* Fe in place of Ti paired with a vacancy of O at the 180° domain wall on (100) in tetragonal BaTiO3, with a and b clamped to SrTiO3, charge +1, defect at (0.5, 0.5, 0.5) and (0.5, 0, 0.5) of the non-polar parent's cell, one defect per 65 Å² of wall, wall moving held flat: r2SCAN+rVV10 (remark: not checked against measurements; sensitive to the k-mesh) activation energy for motion of an equal area of pristine domain wall 0.296 eV
* oxygen vacancy point defect sitting on the 180° wall between ferroelectric domains, wall plane (110), in the tetragonal phase of PbTiO3, film lattice parameters a and b pinned to SrTiO3, defect charge +2, on site (0.5, 0.5, 0) of the non-polar prototype cell, one defect in every 91 Å² of wall plane: PBEsol on r2SCAN+rVV10 geometries (remark: not checked against measurements) activation energy for motion of an equal area of pristine domain wall 0.330 eV